Ni₂Pt₉Co (space group P4/mmm, No. 123), substitutional Pd impurity at the Ni site, sublattice concentration 1/8
functional: GGA-PBEsol
ΔE_sub: 0.15 eV

(11-20)-oriented Ni₂Pt₂Co surface (space group R3m, No. 160), slab thickness = 5.3 Å
functional: r²SCAN
DOS within ~0.2 eV of EF: 0.709 states/eV per atom
spin polarisation of the electronic states near the Fermi level: -38.59 %
maximum site-projected spin moment: 2.203 μB

TlNa₂SbI₆ (space group R3, No. 146), substitutional Mg impurity at the Na site (site 1 of 2), sublattice concentration 1/8
functional: r²SCAN+rVV10
total magnetization of the cell: 1 μB
maximum site-projected spin moment: 0.165 μB

Hg₄KAs₃ (space group P4/mmm, No. 123)
functional: r²SCAN
DOS within ~0.4 eV of EF: 0.305 states/eV per atom

Al₂GaY₈ (space group P-1, No. 2), neutral vacancy on the Al sublattice, 33-atom simulation cell
functional: r²SCAN
mean radial displacement of the defect's first coordination shell (positive outward): -0.065 Å
maximum host-atom displacement: 1.086 Å

(010)-oriented CoLaN₃ surface (space group C2/m, No. 12), slab thickness = 6.0 Å
functional: r²SCAN
mean nearest-neighbour distance: 1.630 Å
extent of the slab's atomic coordinates along the surface normal: 4.341 Å
shortest nearest-neighbor distance: 1.172 Å

In₃Se₄ (space group R-3m, No. 166)
functional: HSE06+D3(BJ)
calculated Eg: 0.00 eV
measured: In3Se4 (phase not stated): optical gap = 0.55 eV (approximate, self-doped n-type)

(110)-oriented Ti₅S₄ surface (space group I4/m, No. 87), slab thickness = 13.2 Å
functional: MS1
calculated Eg: 0.00 eV